DFT results

CsHo<sub>2</sub>Te<sub>3</sub> (P-6m2) was studied in r2SCAN (remark: 4f levels left out), where its calculated band gap equals 0.00 eV.

Measurements on WO3 (phase not stated) find a band gap of 2.8 eV (orthorhombic). Within DD-r²SCANH with spin-orbit coupling, WO<sub>3</sub> (P2<sub>1</sub>/c) is found to have a calculated band gap of 3.56 eV.